{"formula": "SnZrO4", "sg": "Cmmm, #65", "case": "gap: own, wavelength: 589, thickness: 500", "xc": "r2SCAN with independent particles and PBE0's gap, at long wavelengths", "long-wave refractive index by independent particles": 1.94, "long-wave birefringence by independent particles": 0.110}